Formula	Space group	System	measured	Method	Remark	Result
CuZn5O6	P-4m2, #115	-	-	SevenNet-l3i5 (machine-learned potential)	-	ΔH_f -1.24 eV per atom
ScZn5	P6/mmm, #191	-	-	MACE-MPA-0 (machine-learned potential)	-	ΔH_f -0.21 eV per atom
GeSi5C6	P3m1	-	-	GFN1-xTB (tight binding)	-	electron effective mass m* 0.66 m_e
ordered Ga0.5Al0.5P0.5Sb0.5	R3m, #160	-	-	PET-OMAD-S (machine-learned potential)	without LO-TO splitting	top zone-centre optical mode 412 cm^-1
Li2NbBiO6	R3	-	-	PBEsol	-	m_h* (harmonic average over directions) 2.066 m_e
rock-salt sodium bromide	Fm-3m, #225	at p = 1.5 GPa	NaBr (NaCl structure, Fm-3m) at ambient pressure: band gap = 7.5 eV	GW (G0W0@PBE)	-	calculated E_g^dir 6.806 eV
BaPbHf2O6	P4/mmm	+0.75% biaxial strain in the (110) plane	-	MACE-MPA-0 (machine-learned potential)	-	cell volume per atom 14.8 Å³/atom
ordered Hf0.75Ti0.25N	I4/mmm, #139	-	-	optB88-vdW	-	DOS near E_F (about ±0.2 eV) 0.359 states/eV per atom
Ni4TiSiO8	F-43m, #216	-	-	PBEsol	without LO-TO splitting	top zone-centre optical mode 753 cm^-1
ordered Mg2InSb0.5As0.5	P4/mmm, #123	-	-	PBEsol	doubtful	DOS near E_F (about ±0.2 eV) 0.443 states/eV per atom
ordered Hf0.5Zr0.5C	R-3m, #166	[1-100], [0001] shear strain component = +1.5%	-	PBE	-	DOS near E_F (about ±0.2 eV) 0.147 states/eV per atom; strain energy 1.639 meV atom⁻¹; shear stress component 2.742 GPa
ordered Cd0.5Zn0.5Se	R3m, #160	biaxially strained by +4.5% in the (0001) plane	-	SevenNet-l3i5 (machine-learned potential)	-	strain energy 27.25 meV atom⁻¹; average in-plane stress (σ_xx + σ_yy)/2 (tensile > 0) 3.498 GPa
Mg2AsI	P3m1, #156	biaxially strained by -2.25% in the (10-10) plane	-	PBEsol	-	cell length c 7.019 Å; theoretical density 4.074 g/cm^3; mean nearest-neighbor separation 2.656 Å; shortest I–neighbor distance in the first coordination shell 2.777 Å; distance from I to its farthest first-shell neighbor 3.064 Å; lattice strain Δd/d_0 of the (10-10) planes 1.310 %
ScBi2AlO6	R3, #146	-	-	SevenNet-l3i5 (machine-learned potential)	-	shear modulus (VRH average) 55.22 GPa; Hill Young's modulus E_H 141.5 GPa; elastic constant C11 220.6 GPa; elastic constant C12 106.8 GPa; elastic constant C13 47.88 GPa; elastic constant C33 156.8 GPa
K2InBO4	F-43m, #216	-	-	r²SCAN	-	electron effective mass m* 0.41 m_e
SnBi2Te4	-	freestanding sheet	-	vdW-DF-C09	-	CBM depth below vacuum 4.29 eV
hexagonal La2O3	P-3m1	-1.6% biaxial strain in the (0001) plane	-	PBEsol	-	strain energy 6.441 meV atom⁻¹; average in-plane stress (σ_xx + σ_yy)/2 (tensile > 0) -4.012 GPa
BiSb5Se9	-	freestanding sheet, +2.4% in-plane uniaxial strain perpendicular to the shortest lattice vector, other dimensions fixed	-	PBEsol	-	mean nearest-neighbor separation 2.820 Å; vertical height h between the lowest and highest atoms 6.781 Å; shortest Se–neighbor distance in the first coordination shell 2.755 Å; distance from Se to its farthest first-shell neighbor 3.015 Å
In3Ga2AlN6	Cm, #8	uniaxial [001] strain of +1%, laterally clamped	-	PBE	-	electron effective mass m* 0.08 m_e
iridium triantimonide (IrSb3)	Im-3, #204	uniaxial strain ε = -1.6% along [111]	-	r²SCAN	without LO-TO splitting	top zone-centre optical mode 214 cm^-1
Na2TaNbO6	R-3	-2% uniaxial strain along [0001]	-	PBE	-	calculated band gap 2.32 eV
In3AlGa2S3Se3	Cm, #8	-	-	rVV10	-	electron effective mass m* 0.11 m_e
Cu2CdSnO4	P-3m1, #164	biaxially strained by +1.6% in the (11-20) plane	-	r²SCAN	-	strain energy 4.449 meV atom⁻¹; average in-plane stress (σ_xx + σ_yy)/2 (tensile > 0) 3.166 GPa
ordered GeS0.8Se1.2	P-3m1, #164	biaxially strained by +2.4% in the (0001) plane	-	rev-vdW-DF2	-	a 3.628 Å; cell length c 29.04 Å; theoretical density 4.842 g/cm^3; mean nearest-neighbor separation 2.547 Å; shortest S–neighbor distance in the first coordination shell 2.495 Å; distance from S to its farthest first-shell neighbor 2.504 Å
Mo3ReS4Se4	P3m1, #156	biaxially strained by +2% in the (0001) plane	-	GFN1-xTB (tight binding)	doubtful: it relaxed to a cell whose proportions differ from the given one's by over 8%	cell volume per atom 19.4 Å³/atom
Hf3S4Se2	P-3m1	+2% biaxial strain in the (0001) plane	-	SevenNet-0+D3(BJ) (machine-learned potential)	-	cell volume per atom 22.7 Å³/atom
InGaO3	R32, #155	biaxially strained by -2.4% in the (0001) plane	-	RPBE	-	electron effective mass m* 0.16 m_e
Ti6AlSiC4	P-6m2, #187	biaxially strained by +3% in the (0001) plane	-	r²SCAN+D3(BJ)-ATM	-	strain energy 27.38 meV atom⁻¹; average in-plane stress (σ_xx + σ_yy)/2 (tensile > 0) 11.55 GPa
RhIrO4	Cmmm	+1.12% shear strain between [100] and [001]	-	LAK	-	DOS near E_F (about ±0.2 eV) 0.511 states/eV per atom
lanthanum tantalate (LaTaO4)	P-4m2, #115	-	-	HSE06	-	calculated band gap 3.52 eV
ordered Sn0.5Si0.5O2	P21, #4	-	-	SevenNet-0 (machine-learned potential)	-	softest optical mode frequency at q = 0 (negative if unstable) 80.80 cm^-1
orthorhombic zinc germanium nitride	Pna21, #33	biaxially strained by +1.5% in the (001) plane	-	PBEsol	doubtful	lattice strain Δd/d_0 of the (001) planes -0.721 %